DFT results

CsGaUBr6 (space group #163) by r2SCAN+U => n-type DOS effective mass 17 m_0, effective density of states in the conduction band at 300 K 1.7e+21 cm⁻³, CB1–CB2 separation within the CBM spin channel 0.00 eV, opposite-spin CB edge relative to the overall CB minimum 0.98 eV, valence-band hole effective mass 4.8 m_0, valence band DOS mass 3.3 m_0